Computed values

initially clean Cu(100) after adsorption of 1.0 I atoms per nm², reaction HI(g) → I(surface) + 1/2 H2(g), surface area of 1.01 nm² per cell
functional: rev-vdW-DF2//r2SCAN+rVV10
remark: r2SCAN+rVV10 missed its lab check
mean reaction energy (from zero up to this coverage): -1.87 eV

pristine AlN(10-10) after adsorption of 1.1 HCl/nm², reaction HCl(g) → HCl(surface, split or whole), surface area of 0.93 nm² per cell
functional: (RPA+rSE)@PBEsol//r2SCAN+rVV10
remark: not checked against measurements
mean reaction energy (from zero up to this coverage): -3.28 eV